Calculated properties

MoS2, sheet
functional: PW91
E_vac − E_CBM: 4.40 eV

B8NbTaTi2 in No. 47, biaxial ε∥ = +1.5%, (100) plane
functional: GGA-PBEsol
maximum distance from Nb to its first-shell neighbors: 2.463 angstrom
lattice strain perpendicular to the (100) planes: -0.562 %